Crystal & Symmetry & Case & Functional & Remark & Result \\
\hline
AgZnAlS3 & No. 8 & cell parameters taken from AgZnGaS3 & PBEsol & without LO-TO splitting & highest-frequency Γ mode without LO–TO splitting 467 1/cm \\
CuPt-ordered Ga0.5Al0.5As & No. 160 & (0001)-plane biaxial strain: -0.75% & GW (G0W0 from HSE06) & - & calculated Eg^dir 2.245 eV \\
TaTiHf4Si4 & No. 83 & - & r2SCAN & - & DOS within ~0.4 eV of EF 0.567 states/eV per atom; frequency of the highest optical mode at Γ in the computed cell 446.0 1/cm \\
ordered In0.5Ga0.5As0.75Sb0.25 & No. 156 & uniaxial strain ∥ [1-100]: -1.6% & PBEsol & - & V/N 26.7 Å3/atom \\
Ti3BC3 & No. 123 & - & HSE06 & - & formation energy per atom -0.87 eV atom⁻¹ \\
ZnInAsSe & R3m & +0.5% biaxial strain in the (0001) plane & ωB97X & doubtful: the run may have ended in a false, metastable or unconverged electronic or spin state & calculated band gap 5.08 eV \\
SrCa2Au3 & No. 123 & cell parameters taken from SrCa2Zn3 & PBEsol & - & DOS within ~0.2 eV of EF 0.686 states/eV per atom; isotropically averaged Drude plasma energy 5.670 eV; ab-plane unscreened plasma frequency 5.877 eV; unscreened plasma frequency along c 5.229 eV; ρ × λ (directional average) 10.93 10⁻¹⁶ Ω m²; basal-plane ρλ 10.32 10⁻¹⁶ Ω m² \\
Sc2AuIn & No. 123 & - & SCAN & doubtful & average Fermi velocity 4.241 10⁵ m/s \\